We ran r2SCAN+rVV10//rev-vdW-DF2 on the reaction C2H2* → CHC* + H* on Al/Sc-terminated Al3Sc(111) (remark: not checked against measurements) and found that its ΔE_rxn (species adsorbed separately) is 0.25 eV.
We ran rev-vdW-DF2 on the decomposition of the MoF adsorbate to Mo and F adatoms on silicon-terminated Mo₃Si(110) (remark: the saddle has no imaginary mode on a rigid slab; an earlier saddle may be higher) and found that its dTS(Mo-F), breaking bond is 4.24 angstrom, its q_ads(TS), net Bader charge is -0.76 e and its ZPE difference between transition state and initial state is 0.00 eV.
We ran rev-vdW-DF2 on WCl₅/Ru(0001), clean surface (molecularly adsorbed at 0.99 per nm²) (remark: at best metastable, as a reacted form is lower in r2SCAN+rVV10) and found that its shortest W(adsorbate)-Ru(surface) bond length is 2.47 angstrom.
We ran r2SCAN + Boltzmann transport with a constant mean free path on tetragonal Y-Zn-Sn compound YZnSn₂ in P4/nmm (r2SCAN-optimized geometry) (remark: this method missed its lab check) and found that its apparent carrier density 1/(e·abs(⟨RH⟩)) at 295 K is 1.86 ×10²² cm⁻³ and its μ_Hall/ℓ (T = 295 K, MFP ℓ in nm) is 2.20 cm2/V·s.
When an isolated pair of neutral C and Ga atoms (lowest electronic state found, head-on collision, by centre-of-mass energy) is calculated with scalar-relativistic MP2 (remark: not checked against measurements), the r_min(E = 1000 eV) is 0.3598 angstrom and the r_min(E = 3000 eV) is 0.2198 angstrom.
We ran DD-r2SCAN on the (N_C–Fᵢ) defect complex in 4H-SiC (lowest-energy configuration for each charge state) (remark: the pair may not be bound; not checked against measurements) and found that its trace of the relaxation volume tensor for q = +2, EF at the VBM is 6.9 Å3, its relaxation volume in charge state +2 with the Fermi level at the conduction band minimum is 7.9 Å3, its strain derivative of the defect formation energy, dE_f/dε, for biaxial tension in the (001) plane, q = +2, EF at the VBM is -81 meV/%, its lowest slope of formation energy vs. tensile strain among defect orientations, uniaxial stress along [100], charge +2, Fermi level at the valence band maximum is -34 meV/% and its max. dE_f/dε over orientations (uniaxial stress ∥ [100], tensile ε > 0, q = +2, EF = E_VBM) is -29 meV/%.
When a Ga atom (bonded to 4 O at 1.80 to 1.87 Å) (the lower in coupling of 2 such) in amorphous In-Ga-Zn oxide (In:Ga:Zn = 1:4:1) (defect-free, quenched sample 2) is calculated with r²SCAN (remark: such values missed their lab check; a learned potential made the glass), the ⁷¹Ga NMR quadrupolar coupling parameter C_Q is 13.9 MHz and the EFG asymmetry parameter η is 0.46.
When CH₂NH₂* → CHNH₂* + H* on the Si-terminated C54-TiSi₂(111) surface is calculated with harmonic transition-state theory on optB88-vdW//rev-vdW-DF2 (remark: the same calculation in rev-vdW-DF2 missed its lab check on barriers), the log10(kf/s⁻¹) at 200 °C is 3.2, the log10(kf/s⁻¹) at 300 °C is 4.9, the log10(kf/s⁻¹) at 400 °C is 6.1 and the log10 of the reverse reaction rate per site in s⁻¹ at unit coverages and 300 °C is 6.6.
When the aqueous cleavage of the Si-O bond of Si(CH3)2(OH)-OSi(OH)3 (a cluster model of a low-k organosilicate) by HF with H3O⁺ (3 further explicit waters, etchant at 1 mol/L, its parts already together, direct path with no adduct) is calculated with r2SCAN-D4/SMD//B3LYP-D4 (remark: this method missed its lab check; a lower path may exist), the overall free-energy barrier ΔG‡ (25 °C, largest climb from the reactants or any earlier minimum) is 72.3 kJ mol⁻¹ and the log10 of the reaction rate per bond in 1/s from the Eyring equation at 25 °C with the preassociated etchant complex at 1 M is 0.1.
When an isolated pair of neutral Be and Cl atoms (lowest electronic state found, head-on collision, by centre-of-mass energy) is calculated with scalar-relativistic CCSD(T) (remark: not checked against measurements), the r_min(E = 1 eV) is 1.322 angstrom, the r_min(E = 3 eV) is 1.264 angstrom, the r_min(E = 10 eV) is 1.133 angstrom, the r_min(E = 30 eV) is 0.943 angstrom, the r_min(E = 100 eV) is 0.659 angstrom and the r_min(E = 300 eV) is 0.4415 angstrom.
When initially clean w-ZnO(101̄0) after exchanging 1.5 O per nm² for 2 Br each (in-plane supercell area: 1.34 nm2) is calculated with HSE06//r2SCAN+rVV10, the slab VBM vs. vacuum is -7.28 eV and the conduction band edge position of the slab vs. vacuum is -4.66 eV.
We ran r2SCAN on r2SCAN+rVV10 geometries on the reaction Si-N + H2 → Si-H + H-N of one molecule with one Si-N bond in SiN:H (Si-rich, amorphous, H content 13 at.%, model Si₅₂N₅₆H₁₆) (one bond selected for low ETS, r = 1.85 Å, CN(attacked Si) = 4 N, CN(leaving N) = 3 Si, θ(Si–N–Si) = 110° and 131° relative to the bond) (remark: not checked against measurements; the glass is a bond-switching model) and found that its pre-reaction complex (PRC) formation energy from the free gas molecule and the empty glass host is -0.01 eV.
We ran r2SCAN+rVV10//rev-vdW-DF2 on the SiH(CH₃)₂ adsorbate on Ni(111) (remark: the same calculation in rev-vdW-DF2 missed its lab check) and found that its formation energy relative to CH₄(g), SiH₄(g) and H₂(g) is -1.16 eV.
When the reaction O-H* + Mo(PhEt)2 → O-Mo(PhEt)(PhEt·H)* (Mo(PhEt)2 = bis(ethylbenzene)molybdenum) at a full inhibitor layer of bis(dimethylamino)dimethylsilane (bound by SiMe2(NMe2)2 + H* → SiC4H12N* + C2H7N; 1.8 per nm²), less one molecule per cell, on non-crystalline Al₂O₃ with 7.2 surface OH groups per square nanometer (1.11 nm² supercell, gas pressure 10 Pa) is calculated with transition-state theory on HSE06-D3(BJ)//r2SCAN+rVV10 (remark: not checked against measurements; an unconfirmed saddle; crowded by its periodic images; one patch of a glass that a learned potential made; the product can fall back, so it assumes a further step that takes 1 s; the slab has a lower form; with estimated vibrations), the log10(net TOF / s⁻¹) at 150 °C, without competing reactions is -18.3, the log10(net TOF / s⁻¹) at 250 °C, without competing reactions is -16.7 and the log10(net TOF / s⁻¹) at 350 °C, without competing reactions is -16.6.
When gaseous RuF2 (name: ruthenium difluoride) is calculated with ωB97X-D3(BJ), the Ru Hirshfeld charge is 0.67 e, the Hirshfeld (stockholder) charge of each F atom is -0.33 e, the Hirshfeld spin population ρ_spin(Ru) is 3.58 and the spin population (Hirshfeld) of each fluorine atom is 0.21.
We ran transition-state theory on ωB97M-V//PBE0-D3(BJ) on the gas-phase reaction AlH2(NiPr2) → AlH3 + iPrN=CMe2 (remark: not checked against measurements; the saddle lies below the separated products) and found that its lg(k∞/s⁻¹) at T = 200 °C is -1.1, its lg(k∞/s⁻¹) at T = 300 °C is 1.4 and its lg(k∞/s⁻¹) at T = 400 °C is 3.2.